Simulation summary

When the 189Os Mössbauer spectrum of Sc4OsGa3 (space group P4/mmm) is calculated with DFT-r2SCAN, the isomer shift against a source of ¹⁸⁹Ir (Os) is -0.91 mm/s.
We ran DFT-r2SCAN on Li4HoEr3S8 (space group No. 166) and found that its formation energy is -2.13 eV per atom.
We ran r2SCAN shifted to the HSE06 gap on Rb3Gd(BO3)2 (space group No. 164) and found that its refractive index at long wavelengths is 1.66, its electronic permittivity is 2.76, its refractive index at 589 nm is 1.68, its birefringence at long wavelengths is 0.043, its birefringence at 589 nm is 0.046 and its Abbe number is 53.
We ran DFT-r2SCAN on Ti3Rh2IrGa3 (space group No. 189) and found that its electrons per atom (filled shells, Ga 4s) is 1.1, its band centre from the Fermi level (filled shells, Ga 4s) is -7.30 eV, its electrons per atom (filled shells, Ga 4p) is 2.4 and its band centre from the Fermi level (filled shells, Ga 4p) is -3.43 eV.